Calculated properties

According to DFT (PBE), AgAl3 (Pm-3m) (lattice fixed to that of CuAl3) has a lowest optical phonon at the zone centre (negative if imaginary) of 130.9 cm⁻¹.

At the DFT (PBEsol) level, InLiO (P4/mmm) (remark: doubtful: the average over energy may be far from the value at the Fermi level itself, and can even change the other way) shows a density of states within about 0.4 eV of the Fermi level of 0.186 states/eV per atom.